Computed values

Crystal	Symmetry	System	Method	Result
NaLiS2	P63/mmc	-	DFT (LDA)	frequency of the lowest Γ-point optical mode (negative values denote imaginary frequencies) 32.28 1/cm
PbLa2TiO6	R-3	-	DFT-PBE	frequency of the lowest Γ-point optical mode (negative values denote imaginary frequencies) 68.09 1/cm; mean electronic dielectric constant ε∞ 6.167; directionally averaged long-wavelength refractive index 2.483; birefringence Δn (ne − no) -0.091
willemite-II trisilicon tetranitride	I-43d	uniaxial [111] strain of -2%	GFN1-xTB (tight binding)	frequency of the lowest Γ-point optical mode (negative values denote imaginary frequencies) 232.2 1/cm
PdAu2InSn	P3m1	-	PET-OMat-S (machine-learned potential)	frequency of the lowest Γ-point optical mode (negative values denote imaginary frequencies) 30.75 1/cm
Na2AuP	Cmcm	+1% uniaxial strain along [001], other dimensions held	PET-MAD-S 1.6 (machine-learned potential)	frequency of the lowest Γ-point optical mode (negative values denote imaginary frequencies) 54.96 1/cm
CaBe2As2	P-3m1	+2% uniaxial strain along [0001], other dimensions held	DFT-PBEsol	frequency of the lowest Γ-point optical mode (negative values denote imaginary frequencies) 81.91 1/cm
molybdenum(IV) selenide	-	free-standing 2D crystal, biaxial strain ε∥ = -1.5%	GFN1-xTB (tight binding)	frequency of the lowest Γ-point optical mode (negative values denote imaginary frequencies) 143.0 1/cm
Hf2RuN3	I4/mmm	-	PET-OMat-S (machine-learned potential)	frequency of the lowest Γ-point optical mode (negative values denote imaginary frequencies) 63.07 1/cm
lutetium orthoaluminate	R32	using the ScAlO3 cell parameters	DFT-PBE	frequency of the lowest Γ-point optical mode (negative values denote imaginary frequencies) 136.3 1/cm
Bi2Sb2SeS3Te2	-	free-standing 2D crystal	PET-OMat-S (machine-learned potential)	frequency of the lowest Γ-point optical mode (negative values denote imaginary frequencies) 24.80 1/cm
ScInN2	P4/mmm	-	PET-MAD-S 1.6 (machine-learned potential)	frequency of the lowest Γ-point optical mode (negative values denote imaginary frequencies) 169.5 1/cm
KLaTi2O6	Amm2	uniaxial strain ∥ [001]: +2%, transverse dimensions constant	DFT-PBE	frequency of the lowest Γ-point optical mode (negative values denote imaginary frequencies) 67.82 1/cm; mean electronic dielectric constant ε∞ 5.882; directionally averaged long-wavelength refractive index 2.425
Cd2HgF6	Immm	-	DFT (LDA)	frequency of the lowest Γ-point optical mode (negative values denote imaginary frequencies) 79.51 1/cm
GeNiSi	F-43m	-	DFT-PBEsol	frequency of the lowest Γ-point optical mode (negative values denote imaginary frequencies) 226.5 1/cm
CoBrCl	-	free-standing 2D crystal	DFT-r2SCAN	frequency of the lowest Γ-point optical mode (negative values denote imaginary frequencies) 84.98 1/cm
HfNbN2	P-6m2	-	DFT-PBE	frequency of the lowest Γ-point optical mode (negative values denote imaginary frequencies) 126.9 1/cm